Compound, Theory, Remark, Result
melt-quenched amorphous Si₀.₅K₀.₃P₀.₂O₁.₆₅, r²SCAN+rVV10, a learned potential made the glass, density 2.33 g/cm³
amorphous Ta92Nb8 oxide, r²SCAN+rVV10, a learned potential made the glass; this method failed its lab check; its conductivities tend to be low, Allen-Feldman thermal conductivity (100 K) 0.353 W/(m K); Allen-Feldman thermal conductivity (150 K) 0.468 W/(m K); Allen-Feldman thermal conductivity (200 K) 0.548 W/(m K); Allen-Feldman thermal conductivity (250 K) 0.607 W/(m K); Allen-Feldman thermal conductivity (400 K) 0.709 W/(m K); Allen-Feldman thermal conductivity (500 K) 0.744 W/(m K)